r2SCAN meta-GGA run on non-crystalline InGaZnO4 formed by cooling at 270 kelvin per picosecond, O atom (bonded to 2 In and 1 Zn; to 2 In and 1 Ga without the defect; 2.59 Å from the defect) at an O vacancy with one H 4.0 Å away (charge -1; as H on metal; the missing O was bonded to 2 In and 1 Ga; the metals nearest to the vacant site are Zn at 1.7 Å, In at 2.0 Å, In at 2.5 Å, Zn at 3.0 Å and Ga at 3.5 Å) (remark: not checked against measurements; a learned potential made the glass; it may ionize in a larger cell; metals trap two of the electrons, and in HSE06 such forms are almost never as stable as charge +1; without the cell's charged background, about 0.2 eV higher per unit of positive charge; with the core hole its sign may differ) finished: initial-state O 1s core-level shift (CLS) from the mean O binding energy in the defect-free film = -0.49 eV, initial-state contribution to the O 1s binding energy shift, referenced to the same atom with no defect present = -0.70 eV
harmonic transition-state theory on optB88-vdW//rev-vdW-DF2 run on the reaction Rh(hfac)(CO)2* → Rh(CF3C(O)CC(CF3)O)(CO)2* + H* on Rh(111) precovered with 7.6 O per nm², 1.57 nm² cell, hfac: hexafluoroacetylacetonate (remark: the same calculation in rev-vdW-DF2 missed its lab check on clean surfaces' barriers; the layer has a lower arrangement that the search missed; the barrier may be too high, as the path starts above the reactants' lowest state; the surface itself rearranges; the layer rearranges into a higher form than its reference, and a lower one may exist; the search may have missed a lower arrangement of the layer; may be too fast, as any rise to the separated fragments isn't counted) finished: log10 of the reactive sticking probability at 300 °C, assuming no blocking by the layer = -10.4
r²SCAN+rVV10 run on P (space group Cmce), orthorhombic black phosphorus, a < c < b setting, relaxed uniaxial [010] tension (remark: past the first instability in r2SCAN+rVV10) finished: minimum eigenvalue of the acoustic tensor at 7.5% tensile strain = -0.4 GPa, minimum eigenvalue of the acoustic tensor at 10% tensile strain = -0.9 GPa
HSE06 ΔSCF on r²SCAN geometries run on 4H-CSi, pair made of an interstitial F atom and a vanadium dopant on a Si site, 4H polytype, charge +2, on the Si site with 4 C at 1.88 to 1.89 Å, atom: C with 1 F at 1.46 Å and 3 Si at 1.87 Å, 1.5 Å from the defect (remark: such values missed their lab check) finished: C 1s BE shift referenced to the same crystallographic site in the pristine host = 2.95 eV, C 1s core-level shift with respect to the site-averaged pristine bulk value = 2.98 eV
r²SCAN+rVV10//rev-vdW-DF2 run on the reaction HCOOH* → HCO* + OH* on Mo(321) precovered with 3.6 N(CH3)2 per nm², 1.11 nm² cell (remark: not checked against measurements) finished: ΔEr (each adsorbed species calculated separately) = -1.87 eV
r²SCAN+rVV10 run on pristine copper (111) substrate, surface Cu atom (bonded to 9 Cu, and to N of the adsorbate; 0.3 Å above the adsorbate-free surface's top heavy atom; one of 3 alike) beside intact adsorbed Mo(NtBu)2(NMe2)2, coverage = 0.67/nm2 finished: d_min(Cu–Cu) = 2.52 angstrom, maximum Cu–Cu bond length = 2.68 angstrom, r(Cu_surf–N_ads) = 2.10 angstrom
r²SCAN+rVV10 run on (100) ScF3 at the fivefold site, ligand transfer F* + AlCl(CH3)2 → CH3* + AlFCl(CH3), which hands CH3 to a top Sc atom (originally bonded to 5 F; already with 1 CH3 in place of as many F), 1.62 nm² surface cell (remark: other bonds change too; the product has a lower form) finished: zero-point vibrational energy correction to the overall reaction energy, separated reactants to separated products = -0.01 eV
PBEsol ΔSCF on r²SCAN+rVV10 geometries run on α-cristobalite SiO2(101) with 4.9 single silanols per nm², F atom (in F4W; bonded to W; one of 2 alike) of the adsorbed product of the step O-H* + O-WF5* → (O)2WF4* + HF (earlier: WF6 binds at O-H and loses F as HF), coverage 0.61 per nm² (remark: its lab check passed, but had no case like this; the product may have lower forms; less sure, as electrons probably drifted into a level that the hole pulls down) finished: F 1s binding energy (referenced to the vacuum level of the adsorbate-free surface, calibrated to one measured line) = 691.37 eV